According to HSE06+rVV10 on r2SCAN+rVV10 geometries, 1T-PtSe2 monolayer, free-standing, with one top-side Se point vacancy and one Ni atom (where it lands from above, in a periodic sheet of 47 atoms) has an E_HOMO vs. vacuum level on the side with the atom of -5.98 eV and a lowest unoccupied molecular orbital (LUMO) energy with respect to the vacuum on the atom's side of the sheet of -4.38 eV.